{"formula": "orthorhombic RaFeO2Br", "sg": "Cmcm", "xc": "r²SCAN+U", "net magnetization [μ_B/atom]": 0.00}
{"formula": "tetragonal Ca2Ag3GaSn4", "sg": "P-4m2", "xc": "r²SCAN", "unscreened free-electron (Drude) plasma energy [eV]": 4.67, "smallest eigenvalue of the unscreened plasma frequency tensor [eV]": 1.53, "energy of the lowest-lying plasmon [eV]": 12.21, "solar absorptivity of the opaque material [%]": 40, "fraction of daylight transmitted by a 10-nm-thick film [%]": 21, "hyperbolic window width [eV]": 0.44}
{"formula": "K2CeSi6O15", "sg": "C2/c", "xc": "r²SCAN", "band gap pressure coefficient [meV/GPa]": 59.6, "computed volume deformation potential of the band gap aV [eV]": -2.69, "computed logarithmic volume derivative of the minimum direct bandgap [eV]": -2.69, "inverse volume compressibility [GPa]": 45.0}
{"formula": "monoclinic Rb4Te2S5", "sg": "Cm", "xc": "r²SCAN+rVV10", "electron effective mass along the b axis [m_e]": 0.44, "me* (⊥ bc) [m_e]": 0.81, "electron m* (∥ c) [m_e]": 4.8}
{"formula": "triclinic PbCuF6", "sg": "P-1", "xc": "r²SCAN+U", "average Bader charge of Pb [e]": 2.53, "average Bader charge of Cu [e]": 1.50, "average Bader charge of F [e]": -0.67}
{"formula": "SrPtSeO6", "sg": "P312", "xc": "r²SCAN", "compression modulus [GPa]": 117}
{"formula": "orthorhombic ordered Sr0.5Ca0.5Cu5", "sg": "Pmmm", "xc": "r²SCAN", "V/N [Å³ per atom]": 15.2}
{"formula": "Cs3Ac2NpS6", "sg": "C2/m", "xc": "r²SCAN+rVV10", "largest spin magnetic moment in an atom-centered sphere [Bohr magnetons]": 3.67}
{"formula": "monoclinic Ba2CaIr3O12", "sg": "C2/m", "xc": "r²SCAN", "⟨V_Bader⟩(Ba) [Å³]": 25.4, "⟨V_Bader⟩(Ca) [Å³]": 11.8, "⟨V_Bader⟩(Ir) [Å³]": 10.8, "⟨V_Bader⟩(O) [Å³]": 13.0}
{"formula": "Hf2ZrRu5B2", "sg": "P4/mbm", "xc": "r²SCAN", "abs(CQ) for Zr [MHz]": 0.942, "highest zero-field quadrupole resonance frequency of the Zr nuclei [MHz]": 0.283, "principal EFG component Vzz at the B site [×10²¹ V/m²]": 0.09, "asymmetry parameter of the electric field gradient at B": 0.04, "abs(CQ) for B [MHz]": 0.092, "highest zero-field quadrupole resonance frequency of the B nuclei [MHz]": 0.046}
{"formula": "rhombohedral Am6HfO12", "sg": "R-3", "xc": "r²SCAN", "principal EFG component Vzz at the Hf site [×10²¹ V/m²]": 28.2, "asymmetry parameter of the electric field gradient at Hf": 0.00, "abs(CQ) for Hf [MHz]": 2296, "highest zero-field quadrupole resonance frequency of the Hf nuclei [MHz]": 492}
{"formula": "herderite (CaBe(PO4)F)", "xc": "r²SCAN", "inverse volume compressibility [GPa]": 92.0}
{"formula": "rhombohedral LiGdSe2", "sg": "R-3m", "xc": "r²SCAN", "CBM effective mass [m_e]": 0.56}
{"formula": "Ta2Pd9Al", "sg": "P4/mmm", "xc": "r²SCAN", "formation enthalpy [eV atom⁻¹]": -0.50}
{"formula": "rhombohedral Mg3HfCo8", "sg": "R3m", "xc": "r²SCAN", "principal EFG component Vzz at the Hf site [×10²¹ V/m²]": -2.51, "asymmetry parameter of the electric field gradient at Hf": 0.00, "abs(CQ) for Hf [MHz]": 205, "highest zero-field quadrupole resonance frequency of the Hf nuclei [MHz]": 43.8}
{"formula": "PbHg3F8", "sg": "Pm-3m", "xc": "r²SCAN", "V/N [Å³ per atom]": 14.9}